* HgP2 (Pna21, #33), (100) facet, 4.9 Å film: PBEsol surface energy 0.41 J/m2